DFT results

DFT (r2SCAN) predicts that Ba2NiAu6Ge (space group R-3m) has a permittivity at 633 nm (ε1) of -1.3 and a permittivity at 633 nm (ε2) of 14. DFT (r2SCAN) predicts that HfNb2Ru5B2 (space group Cmmm) has a permittivity at 633 nm (ε1) of 23 and a permittivity at 633 nm (ε2) of 33. DFT (r2SCAN) gives Ti2NbZn2 (space group P-1) a permittivity at 633 nm (ε1) of 0.57 and a permittivity at 633 nm (ε2) of 24. DFT (r2SCAN) gives SrLaIn2 (space group P4/mmm) a permittivity at 633 nm (ε1) of -6.3 and a permittivity at 633 nm (ε2) of 24. DFT (r2SCAN) gives YbPd2SiP (space group I4mm) a permittivity at 633 nm (ε1) of -1.6 and a permittivity at 633 nm (ε2) of 14. DFT (r2SCAN) predicts that Ca7Sn3O2 (space group Cmmm) has a permittivity at 633 nm (ε1) of 5.8 and a permittivity at 633 nm (ε2) of 12. DFT (r2SCAN) gives Ru2InSi (space group P4/mmm) a permittivity at 633 nm (ε1) of 7.8 and a permittivity at 633 nm (ε2) of 14. DFT (r2SCAN) gives Mn4ZnC2P (space group P-6m2) a permittivity at 633 nm (ε1) of 5.7 and a permittivity at 633 nm (ε2) of 27. DFT (r2SCAN) gives Ba2AuIn2 (space group C2/m) a permittivity at 633 nm (ε1) of -0.56 and a permittivity at 633 nm (ε2) of 11. DFT (r2SCAN) gives Rh2SiBi (space group Pmc2_1) a permittivity at 633 nm (ε1) of 6.6 and a permittivity at 633 nm (ε2) of 23. DFT (r2SCAN) gives Ag2PdSn (space group F-43m) a permittivity at 633 nm (ε1) of -5.7 and a permittivity at 633 nm (ε2) of 2.1. DFT (r2SCAN) gives Pd5Au2Ga (space group I4/mmm) a permittivity at 633 nm (ε1) of -12 and a permittivity at 633 nm (ε2) of 20.